compound, space group, functional, magnetisation μ0M [T]
Na4CoPoO6, "P2/c, #13", r²SCAN+U, 0.24